Calculated properties

Formula & Symmetry & System & Method & Result \\
\hline
TiMo7 & R-3m & neutral Mo-on-Ti antisite, 32-atom cell & SG4 & density of states within about 0.4 eV of the Fermi level 0.537 states/eV per atom \\
NiRhCa$_2$Ge$_2$ & P-4m2, No. 115 & iron substituting for rhodium (Fe$_{\mathrm{Rh}}$), 1/4 substitution & HSE03 & density of states within about 0.4 eV of the Fermi level 0.435 states/eV per atom; spin polarisation near the Fermi level 9.14 %; net spin moment of the cell 5.779 μB; largest spin moment on one atom 2.899 μB \\
AlZn$_2$AgAu$_4$ & R-3m, No. 166 & neutral gold antisite on the zinc site (Au$_{\mathrm{Zn}}$), supercell of 32 atoms & r2SCAN+SOC & density of states within about 0.4 eV of the Fermi level 0.259 states/eV per atom \\
LaRhSb2 & C2/m & Ni substituting for Rh, 1 in 8 & r2SCAN meta-GGA & density of states within about 0.4 eV of the Fermi level 0.607 states/eV per atom \\